Computed values

Calculations on dissociative electron ionisation of isolated SiCl(NH2)3 (products: SiCl(NH2)2, NH2⁺, 2 e⁻) with r²SCAN-D4//ωB97X-D3(BJ) (remark: not checked against measurements) yield a 0 K thermochemical limit for the reaction of 15.53 eV.
With CCSD(T)//ωB97X-D3(BJ), we obtain for the dipolar dissociation (DD) channel e⁻ + Ta(O)H2 → H⁻ + [Ta(O)H]⁺ + e⁻ (gas phase) (remark: not checked against measurements; some of this molecule's thresholds have a large triples correction; a ground state's spin is unsure) a 0 K thermochemical limit for the reaction of 10.22 eV.
With PBE0-D3(BJ)//ωB97X-D3(BJ), we obtain for the gas-phase ion-pair formation e⁻ + GaMe2I → GaMeI⁺ + CH3⁻ + e⁻ (remark: not checked against measurements) a 0 K thermochemical limit for the reaction of 9.82 eV.
With PBE0-D3(BJ)//ωB97X-D3(BJ), we obtain for the gas-phase dissociative electron attachment e⁻ + CF3C≡CF → C3F3⁻ + F (parent molecule: tetrafluoropropyne) (remark: not checked against measurements) a 0 K thermochemical limit for the reaction of 2.82 eV.
With r²SCAN-D4//ωB97X-D3(BJ), we obtain for dissociative ionization of gaseous Cu(OAc)2 to Cu(OAc)⁺ + OAc + 2e⁻ by electron impact (remark: not checked against measurements) a 0 K thermochemical limit for the reaction of 11.86 eV.
With CCSD(T)//ωB97X-D3(BJ), we obtain for the dipolar dissociation (DD) channel e⁻ + NbI3 → I⁻ + [NbI2]⁺ + e⁻ (gas phase) (remark: not checked against measurements) a 0 K thermochemical limit for the reaction of 7.61 eV.
With B2GP-PLYP-D3(BJ)//ωB97X-D3(BJ), we obtain for the dipolar dissociation (DD) channel e⁻ + VO(NH2) → O⁻ + [V(NH2)]⁺ + e⁻ (gas phase) (remark: not checked against measurements) a 0 K thermochemical limit for the reaction of 11.58 eV.
With r²SCAN-D4//ωB97X-D3(BJ), we obtain for the gas-phase dissociative ionization e⁻ + SnH2Et → SnHEt + H⁺ + 2 e⁻ (remark: not checked against measurements) a 0 K thermochemical limit for the reaction of 15.74 eV.
With ωB97M-V//ωB97X-D3(BJ), we obtain for the loss of F⁻ from HfF2 on gas-phase electron attachment to leave neutral HfF (remark: not checked against measurements; the spin-orbit correction may lower a closed shell slightly too much) a 0 K thermochemical limit for the reaction of 3.37 eV.
With CCSD(T)//ωB97X-D3(BJ), we obtain for the gas-phase ion-pair formation e⁻ + Ru(allyl)(CO) → Ru(allyl)⁻ + CO⁺ + e⁻ (remark: not checked against measurements; some of this molecule's thresholds have a large triples correction; a ground state's spin is unsure; lacks the spin-orbit correction) a 0 K thermochemical limit for the reaction of 15.64 eV.
Calculations on the gas-phase dissociative electron attachment e⁻ + Sn(CH2Ph)Cl3 → Sn(CH2Ph)Cl2⁻ + Cl with r²SCAN-D4//ωB97X-D3(BJ) (remark: not checked against measurements) yield a 0 K thermochemical limit for the reaction of 0.38 eV.
Calculations on the gas-phase DEA reaction CCl2Br2 + e⁻ → CCl2Br⁻ + Br with B2GP-PLYP-D3(BJ)//ωB97X-D3(BJ) (remark: not checked against measurements) yield a 0 K thermochemical limit for the reaction of 0.16 eV.
Calculations on the gas-phase dissociative ionization e⁻ + iPr-amd → CH3CNCH(CH3)2 + NiPr⁺ (rearranged) + 2 e⁻ (parent molecule: the neutral radical of the N,N'-diisopropylacetamidinato ligand) with PBE0-D3(BJ)//ωB97X-D3(BJ) (remark: not checked against measurements) yield a 0 K thermochemical limit for the reaction of 9.82 eV.
With r²SCAN-D4//ωB97X-D3(BJ), we obtain for the gas-phase dissociative ionization e⁻ + GeH2Me → GeH2 + CH3⁺ + 2 e⁻ (remark: not checked against measurements) a 0 K thermochemical limit for the reaction of 12.34 eV.
With r²SCAN-D4//ωB97X-D3(BJ), we obtain for the gas-phase dissociative electron attachment e⁻ + BMe(NEt2) → B(NEt2) + CH3⁻ (remark: not checked against measurements) a 0 K thermochemical limit for the reaction of 3.21 eV.
Calculations on the electron-impact fragmentation of MoBr2(CO)2 gas into the anion MoBr2(CO)⁻ and the cation CO⁺ with r²SCAN-D4//ωB97X-D3(BJ) (remark: not checked against measurements) yield a 0 K thermochemical limit for the reaction of 13.40 eV.
With B2GP-PLYP-D3(BJ)//ωB97X-D3(BJ), we obtain for the gas-phase dissociative electron attachment e⁻ + BCpCl2 → BCpCl⁻ + Cl (remark: not checked against measurements) a 0 K thermochemical limit for the reaction of 3.42 eV.
Calculations on the gas-phase ion-pair formation e⁻ + SnMe2(NH2)2 → SnMe2(NH2)⁺ + NH2⁻ + e⁻ with PBE0-D3(BJ)//ωB97X-D3(BJ) (remark: not checked against measurements) yield a 0 K thermochemical limit for the reaction of 8.73 eV.
Calculations on the gas-phase DEA reaction PbF4 + e⁻ → PbF3⁻ + F with ωB97M-V//ωB97X-D3(BJ) (remark: not checked against measurements) yield a 0 K thermochemical limit for the reaction of -1.95 eV.
Calculations on the gas-phase DEA reaction SnOF + e⁻ → SnF⁻ + O with ωB97M-V//ωB97X-D3(BJ) (remark: not checked against measurements) yield a 0 K thermochemical limit for the reaction of 2.39 eV.
Calculations on the gas-phase dissociative ionization e⁻ + InCl2(Me-amd) → InCl(Me-amd) + Cl⁺ + 2 e⁻ (Me-amd: N,N'-dimethylacetamidinato) with ωB97M-V//ωB97X-D3(BJ) (remark: not checked against measurements) yield a 0 K thermochemical limit for the reaction of 17.06 eV.
Calculations on the gas-phase dissociative ionization e⁻ + Rh(allyl)(CO) → Rh(allyl) + CO⁺ + 2 e⁻ with PBE0-D3(BJ)//ωB97X-D3(BJ) (remark: not checked against measurements) yield a 0 K thermochemical limit for the reaction of 16.10 eV.
With CCSD(T)//ωB97X-D3(BJ), we obtain for the gas-phase dissociative electron attachment e⁻ + SiH3Ph → SiH2Ph + H⁻ (remark: not checked against measurements) a 0 K thermochemical limit for the reaction of 3.12 eV.
With ωB97M-V//ωB97X-D3(BJ), we obtain for the gas-phase dissociative electron attachment e⁻ + SiMe(NCO) → Si(NCO) + CH3⁻ (remark: not checked against measurements) a 0 K thermochemical limit for the reaction of 3.13 eV.
Calculations on the gas-phase ion-pair formation e⁻ + c-C3F6O → C2F3O⁺ (SMILES F[C]1OC1(F)F) (rearranged) + CF3⁻ + e⁻ (parent molecule: hexafluoropropylene oxide) with r²SCAN-D4//ωB97X-D3(BJ) (remark: not checked against measurements) yield a 0 K thermochemical limit for the reaction of 10.33 eV.
Calculations on the dipolar dissociation (DD) channel e⁻ + MoF2Cl2 → F⁻ + [MoFCl2]⁺ + e⁻ (gas phase) with B2GP-PLYP-D3(BJ)//ωB97X-D3(BJ) (remark: not checked against measurements) yield a 0 K thermochemical limit for the reaction of 10.27 eV.
Calculations on the gas-phase dissociative electron attachment e⁻ + c-C5H10 → C5H9 (SMILES [CH]1CCCC1) + H⁻ (parent molecule: cyclopentane) with r²SCAN-D4//ωB97X-D3(BJ) (remark: not checked against measurements) yield a 0 K thermochemical limit for the reaction of 3.13 eV.
With r²SCAN-D4//ωB97X-D3(BJ), we obtain for Cl⁺ fragment ion production via e⁻ + PbCl4 → PbCl3 + Cl⁺ + 2e⁻ in the gas phase (remark: not checked against measurements) a 0 K thermochemical limit for the reaction of 15.46 eV.
Calculations on the dipolar dissociation (DD) channel e⁻ + AuF3 → F⁻ + [AuF2]⁺ + e⁻ (gas phase) with B2GP-PLYP-D3(BJ)//ωB97X-D3(BJ) (remark: not checked against measurements) yield a 0 K thermochemical limit for the reaction of 10.42 eV.
Calculations on CBr⁻ formation from gaseous BrCN by electron-induced ion-pair dissociation with loss of N⁺ (parent molecule: cyanogen bromide) with CCSD(T)//ωB97X-D3(BJ) (remark: not checked against measurements) yield a 0 K thermochemical limit for the reaction of 20.98 eV.
Calculations on the gas-phase dissociative electron attachment e⁻ + V(OMe)2 → V(OMe)⁻ + OCH3 with CCSD(T)//ωB97X-D3(BJ) (remark: not checked against measurements) yield a 0 K thermochemical limit for the reaction of 4.27 eV.
Calculations on dissociative electron attachment to gas-phase AsO(OH) forming OH⁻ and AsO with CCSD(T)//ωB97X-D3(BJ) (remark: not checked against measurements) yield a 0 K thermochemical limit for the reaction of 2.16 eV.